[r²SCAN+rVV10] AlGa3Se4 (P3m1), substitutional indium on the aluminum site (site 2 of 2), doped with 12.5% indium: theoretical width of the largest electronic gap close to E_F = 1.347 eV, theoretical energy gap between occupied and unoccupied states = 1.347 eV
[HISS] SnHfMg4O8 (F-43m): theoretical width of the largest electronic gap close to E_F = 5.451 eV, theoretical energy gap between occupied and unoccupied states = 5.451 eV
[HSE06] Ti2Zr2Hf6Se19Cl, sheet: vacuum work function = 4.91 eV
[r²SCAN] ScLa3N2O3 (Cm): ΔE_f = -2.69 eV/atom
[HSE06] RhPt, (10-11) film, about 9 Å thick ({533} on the underlying cubic axes): vacuum work function = 5.32 eV
[r²SCAN] (0001) In2Ti3 surface (R-3m), film thickness 4.9 Å: total magnetic moment per atom = 0.65 μ_B/atom
[PBEsol] Sn3Mg2Pb3S8 (Cm): length of lattice vector a = 26.58 Å, unit cell dimension b = 3.999 Å, c-axis lattice parameter = 6.920 Å, density ρ = 5.815 g/cm^3, average nearest-neighbor distance = 2.781 Å, β (conventional cell) = 95.07 degrees
[SCAN+rVV10] CdZn3Mg4Te8 (C2): electron band mass = 0.15 m₀